Computed values

hexagonal TaN (space group P-6m2, hexagonal), V_Ta-mediated Ge_Ta diffusion, WC-type
functional: r²SCAN
energy barrier for migration within the (0 0 1) plane: 3.02 eV
migration barrier ΔEm in all three dimensions (upper limit): 4.25 eV

β-Mg2V2O7, Vac_O, most favourable growth environment for this defect, position 2i, (x, y, z) = (0.32, 0.26, 0.23)
functional: r2SCAN with HSE06 band edges
remark: further charges may be stable
E_form at the VBM (q = +2): -4.17 eV
E_form at the VBM (q = +1): -1.46 eV